Computed values

Formula & Symmetry & Theory & Result \\
\hline
La2CuSe4 & P21/m & r2SCAN+rVV10 & Drude plasma frequency 3.09 eV; root-mean-square Fermi velocity 10.9 ×10⁵ m/s; ρ$_{0λ}$ product 55.7 ×10⁻¹⁶ Ω m²; ħω_p,min 0.08 eV; highest plasma frequency ω$_p$ in any direction 5.35 eV; ρ × λ (best axis) 18.6 ×10⁻¹⁶ Ω m² \\
YMg$_2$Ag$_2$ & P$\bar{3}$m1, #164 & r2SCAN meta-GGA & Drude plasma frequency 4.84 eV; root-mean-square Fermi velocity 6.26 ×10⁵ m/s; ρ$_{0λ}$ product 14.5 ×10⁻¹⁶ Ω m²; ħω_p,min 4.22 eV; highest plasma frequency ω$_p$ in any direction 5.89 eV; ρ × λ (best axis) 10.2 ×10⁻¹⁶ Ω m² \\
Cs$_2$RbCr$_2$Br$_7$ & I4/mmm, #139 & r2SCAN+U+rVV10 & Drude plasma frequency 1.58 eV; root-mean-square Fermi velocity 4.17 ×10⁵ m/s; ρ$_{0λ}$ product 106 ×10⁻¹⁶ Ω m²; ħω_p,min 0.18 eV; highest plasma frequency ω$_p$ in any direction 1.93 eV; ρ × λ (best axis) 71.3 ×10⁻¹⁶ Ω m² \\
NaMn7O12 & Im-3 & r2SCAN+U & Drude plasma frequency 2.63 eV; root-mean-square Fermi velocity 3.72 ×10⁵ m/s; ρ$_{0λ}$ product 27.5 ×10⁻¹⁶ Ω m²; current spin polarization 100 % \\
YSc$_7$ & Fm$\bar{3}$m, #225 & r2SCAN meta-GGA & Drude plasma frequency 1.60 eV; root-mean-square Fermi velocity 1.52 ×10⁵ m/s; ρ$_{0λ}$ product 31.8 ×10⁻¹⁶ Ω m² \\
Ca$_3$Mg$_4$ & I4/mmm, #139 & r2SCAN meta-GGA & Drude plasma frequency 4.98 eV; root-mean-square Fermi velocity 7.42 ×10⁵ m/s; ρ$_{0λ}$ product 15.5 ×10⁻¹⁶ Ω m²; ħω_p,min 4.86 eV; highest plasma frequency ω$_p$ in any direction 5.04 eV; ρ × λ (best axis) 14.7 ×10⁻¹⁶ Ω m² \\
Ta4FeSi & P4/mcc & r2SCAN meta-GGA & Drude plasma frequency 1.80 eV; root-mean-square Fermi velocity 1.68 ×10⁵ m/s; ρ$_{0λ}$ product 29.2 ×10⁻¹⁶ Ω m²; ħω_p,min 1.59 eV; highest plasma frequency ω$_p$ in any direction 2.17 eV; ρ × λ (best axis) 27.6 ×10⁻¹⁶ Ω m² \\
L10 NiCu & - & r2SCAN meta-GGA & Drude plasma frequency 6.41 eV; root-mean-square Fermi velocity 4.44 ×10⁵ m/s; ρ$_{0λ}$ product 6.21 ×10⁻¹⁶ Ω m²; ħω_p,min 6.17 eV; highest plasma frequency ω$_p$ in any direction 6.53 eV; ρ × λ (best axis) 5.81 ×10⁻¹⁶ Ω m² \\
Ti$_2$NbC$_2$ & C2/c, #15 & r2SCAN meta-GGA & Drude plasma frequency 3.79 eV; root-mean-square Fermi velocity 3.94 ×10⁵ m/s; ρ$_{0λ}$ product 14.1 ×10⁻¹⁶ Ω m²; ħω_p,min 3.13 eV; highest plasma frequency ω$_p$ in any direction 4.36 eV; ρ × λ (best axis) 11.2 ×10⁻¹⁶ Ω m² \\
V2Se & C2/m & r2SCAN meta-GGA & Drude plasma frequency 1.41 eV; root-mean-square Fermi velocity 1.55 ×10⁵ m/s; ρ$_{0λ}$ product 40.5 ×10⁻¹⁶ Ω m²; ħω_p,min 1.13 eV; highest plasma frequency ω$_p$ in any direction 1.63 eV; ρ × λ (best axis) 30.2 ×10⁻¹⁶ Ω m² \\
ZrBe2 & P6/mmm & r2SCAN meta-GGA & Drude plasma frequency 4.96 eV; root-mean-square Fermi velocity 4.81 ×10⁵ m/s; ρ$_{0λ}$ product 9.73 ×10⁻¹⁶ Ω m²; ħω_p,min 4.42 eV; highest plasma frequency ω$_p$ in any direction 5.90 eV; ρ × λ (best axis) 6.79 ×10⁻¹⁶ Ω m² \\
Sr3Pt3Zn2 & Cmcm & r2SCAN meta-GGA & Drude plasma frequency 2.97 eV; root-mean-square Fermi velocity 4.72 ×10⁵ m/s; ρ$_{0λ}$ product 28.0 ×10⁻¹⁶ Ω m²; ħω_p,min 2.54 eV; highest plasma frequency ω$_p$ in any direction 3.20 eV; ρ × λ (best axis) 22.7 ×10⁻¹⁶ Ω m² \\
SrCaCu2Ga2 & P-3m1 & r2SCAN meta-GGA & Drude plasma frequency 5.32 eV; root-mean-square Fermi velocity 6.06 ×10⁵ m/s; ρ$_{0λ}$ product 11.5 ×10⁻¹⁶ Ω m²; ħω_p,min 3.72 eV; highest plasma frequency ω$_p$ in any direction 5.97 eV; ρ × λ (best axis) 9.29 ×10⁻¹⁶ Ω m² \\
Hf$_3$Zr$_2$Rh$_2$ & C2/m, #12 & r2SCAN meta-GGA & Drude plasma frequency 2.94 eV; root-mean-square Fermi velocity 2.67 ×10⁵ m/s; ρ$_{0λ}$ product 16.9 ×10⁻¹⁶ Ω m²; ħω_p,min 2.37 eV; highest plasma frequency ω$_p$ in any direction 3.68 eV; ρ × λ (best axis) 11.4 ×10⁻¹⁶ Ω m² \\
BaAuIn$_2$Sn & I4mm, #107 & r2SCAN meta-GGA & Drude plasma frequency 4.46 eV; root-mean-square Fermi velocity 8.09 ×10⁵ m/s; ρ$_{0λ}$ product 21.4 ×10⁻¹⁶ Ω m²; ħω_p,min 3.30 eV; highest plasma frequency ω$_p$ in any direction 4.94 eV; ρ × λ (best axis) 17.6 ×10⁻¹⁶ Ω m² \\
YFe2Ge2 & I4/mmm & r2SCAN meta-GGA & Drude plasma frequency 3.91 eV; root-mean-square Fermi velocity 5.64 ×10⁵ m/s; ρ$_{0λ}$ product 20.1 ×10⁻¹⁶ Ω m²; ħω_p,min 3.70 eV; highest plasma frequency ω$_p$ in any direction 4.28 eV; ρ × λ (best axis) 19.1 ×10⁻¹⁶ Ω m² \\
V$_4$ReRu & P4/mmm, #123 & r2SCAN meta-GGA & Drude plasma frequency 5.26 eV; root-mean-square Fermi velocity 5.05 ×10⁵ m/s; ρ$_{0λ}$ product 10.4 ×10⁻¹⁶ Ω m²; ħω_p,min 4.69 eV; highest plasma frequency ω$_p$ in any direction 5.52 eV; ρ × λ (best axis) 9.65 ×10⁻¹⁶ Ω m² \\
Y$_6$CoRh$_2$ & P2$_1$/c, #14 & r2SCAN meta-GGA & Drude plasma frequency 1.79 eV; root-mean-square Fermi velocity 2.01 ×10⁵ m/s; ρ$_{0λ}$ product 34.4 ×10⁻¹⁶ Ω m²; ħω_p,min 1.63 eV; highest plasma frequency ω$_p$ in any direction 1.98 eV; ρ × λ (best axis) 29.4 ×10⁻¹⁶ Ω m² \\
TiNb$_2$Zn$_6$ & P6/mmm, #191 & r2SCAN meta-GGA & Drude plasma frequency 3.02 eV; root-mean-square Fermi velocity 3.58 ×10⁵ m/s; ρ$_{0λ}$ product 20.1 ×10⁻¹⁶ Ω m²; ħω_p,min 2.24 eV; highest plasma frequency ω$_p$ in any direction 4.17 eV; ρ × λ (best axis) 11.4 ×10⁻¹⁶ Ω m² \\
TiMo$_7$ & P4/mmm, #123 & r2SCAN meta-GGA & Drude plasma frequency 6.67 eV; root-mean-square Fermi velocity 7.36 ×10⁵ m/s; ρ$_{0λ}$ product 8.82 ×10⁻¹⁶ Ω m²; ħω_p,min 6.64 eV; highest plasma frequency ω$_p$ in any direction 6.69 eV; ρ × λ (best axis) 8.71 ×10⁻¹⁶ Ω m² \\
MgZr$_2$Pd$_2$ & P4/mbm, #127 & r2SCAN meta-GGA & Drude plasma frequency 3.22 eV; root-mean-square Fermi velocity 3.62 ×10⁵ m/s; ρ$_{0λ}$ product 18.6 ×10⁻¹⁶ Ω m²; ħω_p,min 2.78 eV; highest plasma frequency ω$_p$ in any direction 3.97 eV; ρ × λ (best axis) 13.5 ×10⁻¹⁶ Ω m² \\
YZrIr & Pnma, #62 & r2SCAN meta-GGA & Drude plasma frequency 2.45 eV; root-mean-square Fermi velocity 2.43 ×10⁵ m/s; ρ$_{0λ}$ product 21.9 ×10⁻¹⁶ Ω m²; ħω_p,min 2.06 eV; highest plasma frequency ω$_p$ in any direction 3.02 eV; ρ × λ (best axis) 15.1 ×10⁻¹⁶ Ω m² \\
LuFe2 & P63/mmc & r2SCAN meta-GGA & Drude plasma frequency 2.82 eV; root-mean-square Fermi velocity 2.21 ×10⁵ m/s; ρ$_{0λ}$ product 17.9 ×10⁻¹⁶ Ω m²; ħω_p,min 2.62 eV; highest plasma frequency ω$_p$ in any direction 2.91 eV; ρ × λ (best axis) 16.4 ×10⁻¹⁶ Ω m² \\
CaSc$_2$Pd$_9$ & P4/mmm, #123 & r2SCAN meta-GGA & Drude plasma frequency 4.13 eV; root-mean-square Fermi velocity 3.95 ×10⁵ m/s; ρ$_{0λ}$ product 13.6 ×10⁻¹⁶ Ω m²; ħω_p,min 3.94 eV; highest plasma frequency ω$_p$ in any direction 4.22 eV; ρ × λ (best axis) 12.9 ×10⁻¹⁶ Ω m² \\